TaZr2N3 [I4/mmm], +1.5% uniaxial strain along [100] by DFT-r2SCAN (remark: doubtful) → E$_{strain}$ 1.946 meV per atom
Ti$_3$SeS$_2$ [Cm], +1.6% uniaxial strain along [100] by CHGNet 0.3.0 (machine-learned potential) → E$_{strain}$ 1.030 meV per atom, σ$_{uniaxial}$ (tensile > 0) 1.338 GPa
WMoS2Te2, sheet, +3% biaxial strain in its plane by PET-OMAD-S (machine-learned potential) → E$_{strain}$ 19.90 meV per atom, average in-plane stress σ$_{2D}$ (+ tensile, − compressive) 3.194 N/m
Bi$_2$Mg$_2$Yb [P$\bar{3}$m1], -2.4% biaxial strain in the (0001) plane by SevenNet-0 (machine-learned potential) → E$_{strain}$ 4.522 meV per atom, mean in-plane stress σ$_∥$ (positive = tensile) -1.046 GPa
CdHgSeTe [Pmm2], +5.4% shear strain between [001] and [010] by Stillinger-Weber (force field) → E$_{strain}$ 6.726 meV per atom, tangential stress 1.294 GPa
VNbO$_5$ [Cm], -1.2% biaxial strain in the (001) plane by PET-MAD-S 1.6 (machine-learned potential) → E$_{strain}$ 3.398 meV per atom, mean in-plane stress σ$_∥$ (positive = tensile) -3.427 GPa
Zn2SSe [P3m1], +1.6% biaxial strain in the (0001) plane by PET-OMat-S (machine-learned potential) → E$_{strain}$ 4.453 meV per atom, mean in-plane stress σ$_∥$ (positive = tensile) 1.956 GPa
Cd$_4$Se$_2$STe [Pmm2], +3% uniaxial strain along [100], other dimensions held by Stillinger-Weber (force field) → E$_{strain}$ 6.828 meV per atom, σ$_{uniaxial}$ (tensile > 0) 2.560 GPa
AlGa$_2$InO$_6$ [R3], -3% uniaxial strain along [1-100] by DFT-PBEsol → E$_{strain}$ 8.030 meV per atom, σ$_{uniaxial}$ (tensile > 0) -8.293 GPa
lead selenide (PbSe) [Cmcm], +2.4% uniaxial strain along [100] by r2SCAN+rVV10 → E$_{strain}$ 2.756 meV per atom, σ$_{uniaxial}$ (tensile > 0) 1.304 GPa
Mg2ZnO3 [P-3m1], +2% uniaxial strain along [0001], other dimensions held by DFT-PBE → E$_{strain}$ 3.527 meV per atom, σ$_{uniaxial}$ (tensile > 0) 6.105 GPa
HfTa2Nb2C5 [R-3m], -4.5% biaxial strain in the (0001) plane by PET-MAD-S 1.6 (machine-learned potential) → E$_{strain}$ 66.68 meV per atom, mean in-plane stress σ$_∥$ (positive = tensile) -22.68 GPa